{"compound": "α-cristobalite SiO2(101) surface with 4.9 single silanol groups per nm²", "system": "band of the bend of CH bonded to two C and Hf (mixed with the C-C stretch of CH bonded to two C and Hf; the 4th highest in wavenumber of 6 such; 4 modes per cell) at the reacting site after the step O-H* + HfCp2Cl2 → O-Hf(C5H5)2Cl* + HCl, 1.6 nm² cell", "method": "rev-vdW-DF2", "remark": "not checked against measurements; the product may have lower forms", "infrared intensity I⊥ (per cell, field perpendicular to the surface plane) [km/mol]": 27}